Calculated properties

formula  system  theory  remark  thermochemical onset at 0 K [eV]
dissociative ionization of gaseous MnO₃Cl into MnO₃ + Cl⁺ + 2 e⁻ by electron impact  -  r2SCAN-D4//ωB97X-D3(BJ)  not checked against measurements; the double hybrid and the other functionals disagree  15.93
dissociative attachment of a free electron to AlClBr₂ (gas phase, products AlBr₂⁻ and Cl)  -  CCSD(T)//ωB97X-D3(BJ)  not checked against measurements  2.40
gas-phase dissociative ionization e⁻ + AsH2(OiPr) → AsH2 + OiPr⁺ (rearranged) + 2 e⁻  -  B2GP-PLYP-D3(BJ)//ωB97X-D3(BJ)  not checked against measurements  8.49
dissociative attachment of a free electron to NbCl₅ (gas phase, products NbCl₄⁻ and Cl)  -  r2SCAN-D4//ωB97X-D3(BJ)  not checked against measurements  0.69
H⁻ + AlH₂(C₂H₄)⁺ ion-pair channel of gas-phase AlH₃(C₂H₄) under electron impact  -  B2GP-PLYP-D3(BJ)//ωB97X-D3(BJ)  not checked against measurements  9.04
gas-phase dissociative ionization e⁻ + GeMe3(NEtMe) → GeMe2(NEtMe) + CH3⁺ + 2 e⁻  -  B2GP-PLYP-D3(BJ)//ωB97X-D3(BJ)  not checked against measurements  13.00
gas-phase DEA reaction ZrHF + e⁻ → ZrF + H⁻  -  B2GP-PLYP-D3(BJ)//ωB97X-D3(BJ)  not checked against measurements; a ground state's spin is unsure; spin-contaminated  2.39
dissociative attachment of a free electron to CF₃CHF (gas phase, products C₂HF₃⁻ and F)  parent molecule: 1,2,2,2-tetrafluoroethyl radical  PBE0-D3(BJ)//ωB97X-D3(BJ)  not checked against measurements  3.52
gas-phase ion-pair formation e⁻ + α-terpinene → C10H15⁺ (SMILES C[C](C)C1=CC=C(C)CC1) + H⁻ + e⁻  parent molecule: 1-isopropyl-4-methyl-1,3-cyclohexadiene  ωB97M-V//ωB97X-D3(BJ)  not checked against measurements  8.60
gas-phase dissociative ionization e⁻ + SnF4(NMe3) → SnF4⁺ + NMe3 + 2 e⁻  -  ωB97M-V//ωB97X-D3(BJ)  not checked against measurements  15.51
the gas-phase dissociative ionization e⁻ + InMe3(NH3) → InMe2(NH3)⁺ + CH3 + 2 e⁻  -  B2GP-PLYP-D3(BJ)//ωB97X-D3(BJ)  not checked against measurements  7.77
gas-phase ion-pair formation e⁻ + nBuOH → CH3CH2CH2CHOH⁺ + H⁻ + e⁻  parent molecule: 1-butanol  PBE0-D3(BJ)//ωB97X-D3(BJ)  not checked against measurements  9.72